Calculations on a surface Zr atom (bonded to 6 O, and to F of the adsorbate; 0.9 Å below the adsorbate-free surface's top heavy atom; one of 3 alike) beside reacted WF6 (split into F5W (on O and Zr) and F (on Zr)) on bare monoclinic ZrO2(-111) (coverage 0.75 per nm²) with r2SCAN on r2SCAN+rVV10 geometries (remark: other products may be lower) yield a Bader charge of Zr (ground state) of 2.67 e, a Bader charge of Zr (with the core hole, counting its charge) of 2.73 e and a range of the initial-state Zr 3d5/2 shifts over the like atoms (highest less lowest) of 0.23 eV. With r²SCAN, we obtain for a vacant Si site adjacent to a Zr-on-Si substitution in alpha-quartz silicon(IV) oxide (charge 0, atom: Zr with 6 O at 1.91 to 2.79 Å, part of the defect) a Bader charge of Zr (ground state) of 2.68 e. With r²SCAN, we obtain for Si on Hf's site next to interstitial H in HfZrO4 (Pc) (polar orthorhombic phase, Hf and Zr in alternate (001) planes, charge -1) a Bader charge of Zr (one atom 3.4 Å from the defect's centre) of 2.68 e, a Bader charge of Zr (one atom 3.5 Å from the defect's centre) of 2.66 e, a Bader charge of Hf (one atom 3.6 Å from the defect's centre) of 2.65 e, a Bader charge of O (one atom 3.6 Å from the defect's centre) of -1.32 e, a Bader charge of Zr (one atom 3.8 Å from the defect's centre) of 2.67 e and a Bader charge of Hf (one atom 3.8 Å from the defect's centre) of 2.65 e.